DFT results

compound & space group & system & functional & density of states N(E) averaged over approximately E$_F$ ± 0.2 eV [states/eV per atom] \\
\hline
monoclinic In$_6$Al & C2/m & (100) slab, 11.7 Å thin film & rev-vdW-DF2 & 0.504 \\